Compound & Space group & System & Method & Remark & Result \\
\hline
tetragonal Pd2 Pt1 Yb1 & P4/mmm, #123 & +0.8% (001) biaxial strain & GGA-PBEsol & - & volume 15.9 Å³ per atom \\
hexagonal Cs1 Cu1 Se1 & P6$_3$/mmc, #194 & - & LDA & - & formation energy -0.68 eV per atom \\
monoclinic Ge3 Se2 Sn3 Te4 & Cm, #8 & - & rev-vdW-DF2 & - & volume 28.5 Å³ per atom \\
tetragonal Co1 Ga1 Ni2 & P4/mmm, #123 & - & HSE & doubtful & volume 11.7 Å³ per atom \\